DFT results

At the DFT (r2SCAN) level, RhPdAg4 [Pmmm] shows a density of states N(E) averaged over approximately EF ± 0.2 eV of 0.428 states/eV per atom, a spin polarisation in the vicinity of the Fermi level of -31.66 % and a maximum site-projected spin moment of 0.800 Bohr magnetons.
According to DFT (r2SCAN), BaAl2C2 [P-3m1] has a density of states N(E) averaged over approximately EF ± 0.2 eV of 0.173 states/eV per atom.